DFT results

We ran RPBE on trigonal KBa$_{2}$Nb$_{3}$O$_{9}$ (space group P-3m1) and found that its density of states within about 0.4 eV of the Fermi level is 0.204 states/eV per atom.
We ran PBEsol on monoclinic ordered Co$_{3}$As$_{0.5}$P$_{0.5}$ (space group C2) and found that its formation energy is -0.23 eV/atom.
When orthorhombic Sn$_{2}$ZnO$_{3}$ (space group Cmm2) (at 9 GPa) is calculated with SevenNet-l3i5+D3(BJ) (machine-learned potential), the volume is 13.1 Å³/atom.
When PbTiCSe (space group R3m) is calculated with r2SCAN, the computed band gap is 0.53 eV.
When ZrTiGe2 (space group Pmma) (+4.5% shear strain between [010] and [001]) is calculated with PBEsol (remark: doubtful), the longest distance from Ge to its first shell of neighbours is 3.099 Å.
Measurements on ZnS (P63mc) find a = 3.814, c = 12.46 Å (4H). Measurements on ZnS (phase not stated) find a density of 4.1 g/cm³ (Ag-activated, small amount). When 4H-ZnS (space group P63mc) (started as P63mc (form 1)) is calculated with PBE, the density is 4.018 g/cm³, the mean distance to the nearest neighbour is 2.355 Å, the lattice constant a is 3.845 Å, the lattice constant c is 12.58 Å and the shortest distance from Zn to another atom is 2.355 Å.
We ran r2SCAN on hexagonal BaAlSn (space group P-6m2) (on the lattice of BaAlGe) and found that its elastic constant C13 is 35.60 GPa, its elastic constant C33 is 91.27 GPa, its elastic constant C44 is 39.77 GPa, its Poisson's ratio (Hill average) is 0.263, its longitudinal speed of sound in a polycrystal is 4.830 km/s and its transverse speed of sound in a polycrystal is 2.738 km/s.
When orthorhombic Cu$_{2}$SBr$_{2}$ (space group Pmmm) is calculated with rev-vdW-DF2, the lattice constant a is 3.668 Å, the lattice constant b is 3.723 Å, the lattice constant c is 9.173 Å, the density is 4.228 g/cm³ and the mean distance to the nearest neighbour is 2.306 Å.
When trigonal Cd$_{2}$ZnSTe$_{2}$ (space group P3m1) is calculated with RPBE, the volume is 32.2 Å³/atom.
We ran PET-OMat-S (machine-learned potential) on HfZr5N6 (space group Pmmm) and found that its bulk modulus is 239 GPa.
We ran MACE-MPA-0+D3(BJ) (machine-learned potential) on a two-dimensional crystal of BiSbSTe$_{2}$ (remark: without LO-TO splitting) and found that its highest zone-center phonon is 262 cm-1.
When monoclinic MgCdZn$_{6}$O$_{8}$ (space group Cm) (+0.5% biaxial strain in the (001) plane) is calculated with MACE-MPA-0 (machine-learned potential), the volume is 12.9 Å³/atom.
We ran mBJ on monoclinic InScAl$_{2}$N$_{4}$ (space group Pm) and found that its computed smallest direct gap is 3.128 eV.
When Ga2PAs (space group Cm) is calculated with rSCAN, the volume is 21.7 Å³/atom.
When BaZrO2 (space group R3m) (-2% uniaxial strain along [0001]) is calculated with PBE, the mean transverse strain is 0.287 %.
We ran PBEsol on rutile zinc difluoride (space group P4$_{2}$/mnm) and found that its electron effective mass is 0.42 m_e.